First-principles data

intermetallic Zr4TiZn5(110) [P4/mmm, #123] (9.2-Å-thick slab) was studied in PET-OMAD-S (machine-learned potential), where its γ_surf equals 1.80 J/m². Within PBEsol, the (10-11) surface of Ni4Zn [R-3m] (6.5 Å film) is found to have a vacuum work function of 4.74 eV. intermetallic NiIn4 [R-3m, #166] was studied in r2SCAN, where its density of states N(E) averaged over approximately E_F ± 0.4 eV equals 0.451 states/eV per atom. Within HSE06, MgPb2S3 [Immm] is found to have an average volume per atom of 23.7 Å³ per atom. SrSn2Te3 (strontium tin telluride) [Immm, #71] was studied in HSE06, where its length of lattice vector a equals 4.589 Å, its lattice parameter b equals 6.469 Å, its cell parameter along the c axis equals 13.83 Å, its ρ_calc equals 5.725 g/cm3, its mean NN distance equals 3.207 Å and its minimum interatomic distance equals 3.194 Å. A neutral zinc-on-magnesium antisite defect (Zn_Mg) in MgZnGa4O8 (magnesium zinc gallium oxide) [R3m, #160] (56-atom supercell, referenced to the pure elements) was studied in r2SCAN, where its defect formation enthalpy ΔH_f equals 3.02 eV. An isolated sheet of Ti2TeSe6 was studied in HSE06, where its conduction band minimum below the vacuum level equals 4.93 eV. aluminum orthovanadate (AlVO4) [F-43m, #216] was studied in PBEsol, where its elastic constant C44 equals 31.66 GPa and its Poisson's ratio (Voigt–Reuss–Hill average) equals 0.394.